DFT results

| formula | symmetry | case | functional | remark | result | lab value |
|---|---|---|---|---|---|---|
| ordered AlSe0.625S0.375 | P3m1 | substitutional zinc impurity at the aluminum site (site 5 of 8), sublattice concentration 1/24 | r²SCAN+D3(BJ) | doubtful | M_tot per cell 0.125 μB; largest on-site spin moment 0.014 μB | - |
| wurtzite ZnTe | P63mc | (10-10) surface, 3.7 Å film | PBEsol | - | IP 5.38 eV | ZnTe (cubic): ionisation energy = 5.76 eV (298 K, photoelectric threshold) |
| Si3Ge2Sn | Imm2 | - | PBE | doubtful: it includes the strain energy of another functional's geometry | formation enthalpy 0.12 eV/atom | - |
| palladium monosilicide | P213 | (001) surface, thickness t = 9.8 Å | PBEsol | doubtful: it includes the strain energy of another functional's geometry | surface formation energy 0.84 J m-2 | - |
| CuCrTe2 | P-4m2 | 2D slab, N = 2 layers | rev-vdW-DF2 | - | net magnetization 0.75 Bohr magnetons per atom | - |
| TiMoN2 | P-3m1 | - | BLYP | doubtful | average DOS within approximately ±0.2 eV of the Fermi level 0.288 states/eV per atom; average Fermi velocity 3.374 10⁵ m/s | - |
| ordered W0.5Mo0.5N | R3 | - | PBEsol | - | average DOS within approximately ±0.4 eV of the Fermi level 0.449 states/eV per atom | - |
| In4P3As | Pm | N substituting for P (site 3 of 3), 1 in 12 | PBE+D3 | doubtful: it includes the strain energy of another functional's geometry | ΔE_sub 1.00 eV | - |
| AgCuAu2Sn2 | Immm | - | PBE | - | formation enthalpy -0.08 eV/atom | - |
| Zr8C3N5 | Cm | - | PET-OMat-S (machine-learned potential) | - | compression modulus 230 GPa | - |
| Zn4SeS3 | P-43m | Ga substituting for Zn, 1 in 16 | PBEsol | - | ΔE_sub 1.53 eV | - |
| CaCH2O3Cl | C2/m | neutral C vacancy, 32-atom cell, from the pure elements | PBEsol | - | defect formation enthalpy ΔHf 3.16 eV | - |